According to r²SCAN ΔSCF on r²SCAN+rVV10 geometries, an O atom (in C3NiO3; bonded to C; O-C 1.13 Å) of the adsorbed product of the step Ni(CO)4 → Ni(CO)3* + CO* on pristine Pt(111) (0.94 nm⁻² coverage) (remark: not checked against measurements; the program warned about the relaxation's electronic state; the product may have lower forms; a charge-transfer final state, so the main line may lie higher) has a core-level O 1s binding-energy shift (relative to O bonded to C in gaseous Ni(CO)4, after adding the adsorbate-free surface's work function) of -1.80 eV and a final-state (screening) part of the O 1s shift (relative to O bonded to C in gaseous Ni(CO)4, after adding the adsorbate-free surface's work function) of -2.39 eV.